Calculated properties

crystal	system	functional	remark	result
4-atom antimony cluster on the bare (0001) face of β-Si$_{3}$N$_{4}$	lowest form found, unreacted with the surface	DFT-PBEsol	the same calculation in r2SCAN+rVV10 missed its lab check; the surface is metastable, as it has a lower form	cluster binding energy per atom vs. separated adatoms on the surface (positive = bound) 0.89 eV; binding energy per atom relative to free atoms (positive = bound) 4.20 eV; E$_{frag}$ (2 + 2 atoms, fragments adsorbed) 0.80 eV
indium cluster (n = 6) on a bare TaC(100) substrate	lowest form found, unreacted with the surface	RPBE	the same calculation in r2SCAN+rVV10 missed its lab check; a larger cell may hold a lower, longer shape	cluster binding energy per atom vs. separated adatoms on the surface (positive = bound) 0.31 eV; E$_{detach}$ (one atom to an isolated adatom) 0.30 eV; binding energy per atom relative to free atoms (positive = bound) 2.01 eV; E$_{frag}$ (4 + 2 atoms, fragments adsorbed) 0.04 eV; E$_{frag}$ (3 + 3 atoms, fragments adsorbed) 0.25 eV